We ran PBEsol on CrFe₄Ni₃ (C2) (remark: doubtful) and found that its calculated electronic band gap is 0.00 eV.